DFT (PBE) gives a neutral O vacancy (next to 2 Hf) in Hf3ZrO8 (P-42m) (24-atom cell) a largest shift of a host atom of 0.101 Å. optB88-vdW gives Ge substituting for As (site 6 of 6) in In3Ga2AlAs6 (P3m1) (1 in 18) a theoretical gap between filled and empty levels of 0.000 eV. hybrid DFT (HSE06) predicts that a Ti dopant on a Hf site in Li6Hf2O7 (C2/c) (1 in 4) has a theoretical widest gap near the Fermi level of 4.753 eV and a theoretical gap between filled and empty levels of 4.753 eV. DFT (LDA) gives a Cr dopant on a Nb site in NbWSe4 (P-6m2) (1 in 4) a density of states within about 0.4 eV of the Fermi level of 0.336 states/eV per atom, a spin polarisation near the Fermi level of -24.52 %, a net spin moment of the cell of 2.036 μB and a largest spin moment on one atom of 1.661 μB.